According to r²SCAN+D4, HgV2O6 in Pbcn has a shear modulus of 38 GPa and a Young's modulus of 104 GPa. At the DFT (r2SCAN) level, orthorhombic Br<sub>2</sub>Cs<sub>2</sub>F<sub>2</sub>Sn in Pnma shows a shear modulus of 5 GPa and a Young's modulus of 13 GPa. At the DFT (PBEsol) level, orthorhombic GeNTi<sub>2</sub>Zr in Cmcm shows a shear modulus of 104 GPa and a Young's modulus of 260 GPa. According to r²SCAN+rVV10, orthorhombic Ga<sub>2</sub>InRu in Pmn2<sub>1</sub> has a shear modulus of 65 GPa and a Young's modulus of 165 GPa.